Calculated properties

trigonal KBiMo2O8 (P-3m1, No. 164); r2SCAN shifted to the HSE06 gap; refractive index at 589 nm (across c): 1.98; refractive index at 589 nm (along c): 1.99
monoclinic Zr2CoRhSb2 (Pm, No. 6); r2SCAN shifted to the HSE06 gap; refractive index at 589 nm (along b): 5.20; refractive index at 589 nm (at 21° from a): 5.24; refractive index at 589 nm (at 31° from c): 5.26
monoclinic Ca4EuO(BO3)3 (Cm, No. 8); r2SCAN shifted to the HSE06 gap; refractive index at 589 nm (along b): 1.68; refractive index at 589 nm (at 23° from a): 1.69; refractive index at 589 nm (at 35° from c): 1.70
monoclinic RbBiMnTe3 (P21/m, No. 11); r2SCAN+rVV10 shifted to the HSE06 gap; refractive index at 589 nm (at 24° from c): 3.06; refractive index at 589 nm (at 42° from a): 3.66; refractive index at 589 nm (along b): 3.87
orthorhombic RbDy2Ag3Te5 (Cmcm, No. 63); r2SCAN+rVV10 shifted to the HSE06 gap; refractive index at 589 nm (along a): 3.58; refractive index at 589 nm (along b): 3.40; refractive index at 589 nm (along c): 3.69
triclinic C11H9F3N4O2 (P-1, No. 2); r2SCAN+rVV10 shifted to the HSE06 gap; refractive index at 589 nm (at 40° from b): 1.50; refractive index at 589 nm (at 34° from c): 2.03; refractive index at 589 nm (at 53° from a): 2.50
hexagonal Zn2Cr3O8 (P63mc, No. 186); r2SCAN+U shifted to the HSE06 gap; refractive index at 589 nm (across c): 3.80; refractive index at 589 nm (along c): 2.60
tetragonal Tl4CdV5O15Cl (P4, No. 75); r2SCAN shifted to the HSE06 gap; refractive index at 589 nm (across c): 2.15; refractive index at 589 nm (along c): 2.18
triclinic ZnAl2TeSe3 (P1, No. 1); r2SCAN+rVV10 shifted to the HSE06 gap; refractive index at 589 nm (at 44° from a): 2.62; refractive index at 589 nm (at 46° from b): 2.64; refractive index at 589 nm (at 46° from c): 2.65
monoclinic WO3 (P21/c, No. 14); r2SCAN shifted to the HSE06 gap; refractive index at 589 nm (nearly perpendicular to the ab plane): 2.29; refractive index at 589 nm (along b): 2.40; refractive index at 589 nm (at 5° from a): 2.48 [measured: WO3 (amorphous): refractive index 2.5 (film, at 500 nm, effective index, CVD at 200 C on Si(111), as-deposited, possibly off-stoichiometric, ellipsometry)]
trigonal Rb3AgMg2Cl8 (P-3m1, No. 164); r2SCAN+rVV10 shifted to the HSE06 gap; refractive index at 589 nm (across c): 1.63; refractive index at 589 nm (along c): 1.65
Ba2InSbTe5 (Pnma); r2SCAN+rVV10 shifted to the HSE06 gap; refractive index at 589 nm (along a): 3.85; refractive index at 589 nm (along b): 4.35; refractive index at 589 nm (along c): 3.51